First-principles data

Within LAK on r²SCAN geometries, an O atom (bonded to 1 In, 1 Ga and 2 Zn; 2.82 Å from the defect) at an O vacancy (charge 0; the missing O was bonded to 2 In and 2 Zn; nearest metals Zn at 1.5 Å, Zn at 1.9 Å, In at 1.9 Å, In at 2.4 Å and Ga at 3.5 Å) in a-InGaZnO4 (cooling rate 270 K/ps) (remark: such values missed their lab check; a learned potential made the glass) is found to have a ¹⁷O quadrupole coupling constant (C_Q) of 3.13 MHz.